compound & system & theory & remark & BDE at 0 K [eV] \\
\hline
gas-phase dissociation Si(nBu)Cl2 → SiCl2 + nBu & - & r²SCAN-D4//ωB97X-D3(BJ) & not checked against measurements & 2.00 \\
gas-phase dissociation TaMe3 → TaMe2 + CH3 & - & r²SCAN-D4//ωB97X-D3(BJ) & not checked against measurements; a ground state's spin is unsure & 2.99 \\
the gas-phase dissociation ZnCl(NSi2H6) → Zn(NSi2H6) + Cl & - & CCSD(T)//ωB97X-D3(BJ) & not checked against measurements & 4.58 \\
AsH(SiH$_3$) → As(SiH$_3$) + H (gas phase) & - & PBE0-D3(BJ)//ωB97X-D3(BJ) & not checked against measurements & 2.86 \\
gas-phase dissociation Zn(tBu)2 → Zn(tBu) + tBu & - & r²SCAN-D4//ωB97X-D3(BJ) & not checked against measurements & 2.08 \\
ReO$_3$(NH$_2$) → ReO$_2$(NH$_2$) + O (gas phase) & - & PBE0-D3(BJ)//ωB97X-D3(BJ) & not checked against measurements & 5.84 \\
gas-phase dissociation Ti(NH2)2(NMe2) → Ti(NH2)2 + NMe2 & - & ωB97M-V//ωB97X-D3(BJ) & not checked against measurements & 3.54 \\
gas-phase dissociation Si(CH2tBu)F3 → SiF3 + CH2tBu & - & ωB97M-V//ωB97X-D3(BJ) & not checked against measurements & 4.32 \\
gas-phase dissociation MeNHNH2 → CH3NHNH + H & parent molecule: methylhydrazine & r²SCAN-D4//ωB97X-D3(BJ) & not checked against measurements & 3.18 \\
the gas-phase dissociation nBuSH → CH3CH2CH2CHSH + H & parent molecule: 1-butanethiol & B2GP-PLYP-D3(BJ)//ωB97X-D3(BJ) & not checked against measurements & 3.88 \\
gas-phase dissociation SnMe2(iPr) → SnMe2 + iPr & - & PBE0-D3(BJ)//ωB97X-D3(BJ) & not checked against measurements & 1.32 \\
HfF$_3$(OH) → HfF$_2$(OH) + F (gas phase) & - & ωB97M-V//ωB97X-D3(BJ) & not checked against measurements & 6.95 \\
gas-phase dissociation TaCl3(OEt) → TaCl3 + OEt & - & r²SCAN-D4//ωB97X-D3(BJ) & not checked against measurements; a ground state's spin is unsure; a structure keeps a stray imaginary mode & 4.44 \\
the gas-phase dissociation HfClBr3 → HfClBr2 + Br & - & r²SCAN-D4//ωB97X-D3(BJ) & not checked against measurements & 4.57 \\
gas-phase dissociation TaO(OMe) → Ta(OMe) + O & - & B2GP-PLYP-D3(BJ)//ωB97X-D3(BJ) & not checked against measurements; spin-contaminated & 8.31 \\
the gas-phase dissociation NiCl2(AsH3) → NiCl(AsH3) + Cl & - & B2GP-PLYP-D3(BJ)//ωB97X-D3(BJ) & not checked against measurements & 2.37 \\
the gas-phase dissociation Ni(C2H4) → Ni + C2H4 & - & PBE0-D3(BJ)//ωB97X-D3(BJ) & not checked against measurements & 1.03 \\
the gas-phase dissociation GeMeF3 → GeF3 + CH3 & - & r²SCAN-D4//ωB97X-D3(BJ) & not checked against measurements & 3.39 \\
TaHCl$_3$ → TaCl$_3$ + H (gas phase) & - & CCSD(T)//ωB97X-D3(BJ) & not checked against measurements; a ground state's spin is unsure & 2.79 \\
the gas-phase dissociation TeCl(NMe2) → Te(NMe2) + Cl & - & CCSD(T)//ωB97X-D3(BJ) & not checked against measurements & 2.74 \\
gas-phase dissociation Se(SiMe3)Cl → SeCl + SiMe3 & - & CCSD(T)//ωB97X-D3(BJ) & not checked against measurements & 3.38 \\
gas-phase dissociation Hthd → (CH3)3CC(OH)CHCO + tBu & parent molecule: 2,2,6,6-tetramethyl-3,5-heptanedione (enol) & ωB97M-V//ωB97X-D3(BJ) & not checked against measurements & 3.58 \\
gas-phase dissociation HfCl2(OMe) → HfCl2 + OCH3 & - & r²SCAN-D4//ωB97X-D3(BJ) & not checked against measurements & 5.31 \\
ZnH(CF$_3$) → Zn(CF$_3$) + H (gas phase) & - & B2GP-PLYP-D3(BJ)//ωB97X-D3(BJ) & not checked against measurements & 3.26 \\